When AlAgSiTe₂Se₂ (space group P1, triclinic) is calculated with WC (remark: doubtful: it includes the strain energy of another functional's geometry), the energy per atom referenced to the C2-ordered phase with 100% unlike pairs is 14.26 meV per atom.